| crystal | space group | method | isotropic shear modulus μ (Hill approximation) [GPa] | Hill Young's modulus E$_{H}$ [GPa] | maximum zone-centre vibrational frequency of the computational cell [cm-1] | mixing enthalpy with respect to F$\bar{4}$3m InSb and F$\bar{4}$3m GaSb [meV/atom] | Poisson's ratio ν$_{H}$ in the Hill approximation | calculated Vickers hardness (empirical relation) [GPa] |
|---|---|---|---|---|---|---|---|---|
| ordered In$_{0.75}$Ga$_{0.25}$Sb | P$\bar{4}$3m | SevenNet-l3i5 (machine-learned potential) | 13.32 | 35.50 | 171.9 | -1.944 | 0.332 | 2.012 |